Calculated properties

Compound	Space group	Method	net magnetic moment μ [μ_B/atom]
BeFe2O4	Pnma	PBE+U	0.00
YInMn₂O₇	Imma	r2SCAN-L	0.55